First-principles data

formula; space group; case; method; remark; result
MgSnO2; I4mm; +1% isotropic strain within the (100) plane; HSE06+D3; -; calculated Eg^dir 3.122 eV
In2Ga2AsSb3; Pmm2; -2% isotropic strain within the (100) plane; DFT-PBEsol; -; lowest optical-branch frequency at the BZ center (negative for an imaginary mode) 35.07 cm^-1
Zr3Ag3Cu2; P-62m; -; PET-OMAD-S (machine-learned potential); -; lowest optical-branch frequency at the BZ center (negative for an imaginary mode) 105.8 cm^-1
AuGa7; Fm-3m; -; DFT-PBEsol; -; "density 8.175 g/cm³; average nearest-neighbor distance 2.908 Å; cell length a 8.226 Å; ⟨dNN⟩ (Au site, 12-fold coordination) 2.908 Å"
CaRhF6; R-3; -; vdW-DF-cx; -; "mean density of states in a window of roughly ±0.2 eV centred on EF 0.912 states/eV per atom; spin polarization near the Fermi level -96.83 %; maximum local spin moment 0.637 μB"
MgZnRh2N2; P4/mmm; -; SG4; without LO-TO splitting; highest optical phonon frequency at Γ 755 cm^-1
CdCu; P4/mmm; -; PET-OMAD-S (machine-learned potential); without LO-TO splitting; highest optical phonon frequency at Γ 168 cm^-1
Mg2HgGe; Fm-3m; -; PET-MAD-S 1.6 (machine-learned potential); -; atomic volume 19.6 Å3/atom
SrCd2F6; P-31m; -; G0W0+BSE; -; "exciton binding energy (lowest direct state) 1.620 eV; lowest optically allowed excitonic transition energy 7.021 eV; real part of the complex refractive index at 589 nm with excitonic effects 1.498"
Tl2PdCl3Br; Amm2; +1.6% uniaxial strain along [001], other dimensions held; WC; -; calculated band gap 0.85 eV
TaNi2; Immm; -; PET-OMAD-S (machine-learned potential); -; bulk modulus B 214 GPa
Ga5N3O3; Pmm2; -; r²SCAN+D3(BJ); -; me* 0.24 m_0
MgCd3Se4; P-43m; -; SCAN; -; calculated Eg^dir 1.456 eV
Hf2ZrTiS4Se4; P1; -; r²SCAN+rVV10; doubtful; me* 0.59 m_0
Sc2ZnGeN4; I-4; -; MACE-MPA-0 (machine-learned potential); without LO-TO splitting; highest optical phonon frequency at Γ 632 cm^-1
Ta3Mn; P4/mmm; -; PET-OMAD-S (machine-learned potential); -; "polycrystalline shear modulus in the Voigt-Reuss-Hill approximation 53.38 GPa; VRH Young's modulus 147.2 GPa; single-crystal elastic constant C11 266.0 GPa; single-crystal elastic constant C12 183.0 GPa; single-crystal elastic constant C13 155.6 GPa; single-crystal elastic constant C33 295.5 GPa"